First-principles data

compound, symmetry, system, theory, result
β-germanium diselenide, -, V_Se⁰, r2SCAN+rVV10, total magnetic moment difference (cell with one vacancy minus perfect cell) 0.00 μB
orthorhombic CoMnP₂, Pmn2₁, -, r2SCAN meta-GGA, cell volume per atom 11.7 Å³/atom
tetragonal ZnCd₂HgMg₂₈O₃₂, I4/mmm, -, r2SCANh, ΔHf -2.70 eV per atom
TiFe6Ga6, Immm, (010) surface, r2SCAN meta-GGA, O adsorption energy (r2SCAN) -0.95 eV; N adsorption energy (r2SCAN) -0.71 eV; difference in adsorption energies (N minus O) at the r²SCAN level 0.238 eV